DFT results

- O vacancy near the interface of nitrided SiO2 on 4H-SiC(11-20), z = 2.6 Å into a-SiO2 (z = 0 at interface 1), bonding neighbors: 2 Si: HSE06 (remark: one site in one model; one charge is only metastable; a charge may be bound only by the small cell; this method missed its lab check) (+1/0) charge transition level above the VBM of 4H-SiC -1.36 eV, +1/0 charge-transition level with respect to the 4H-SiC CBM, positive below it 4.49 eV, (+1/0) charge transition level above the a-SiO2 VBM 1.19 eV, E_c − E(+1/0), amorphous SiO2 6.28 eV
- interstitial carbon close to the interface of Al2O3 with the (0001) face of 4H-SiC, C-face (000-1) 4H-SiC/a-Al2O3 interface 2, 4.0 Å on the Al2O3 side, bonded to 1 Al + 2 O in the +2 state and to 5 Al in the -4 state: TASK (remark: one site in one model; a metastable level in HSE06; not converged with the cell's size; the same calculation in HSE06 missed its lab check) (+2/+1) charge transition level above the VBM of 4H-SiC 0.62 eV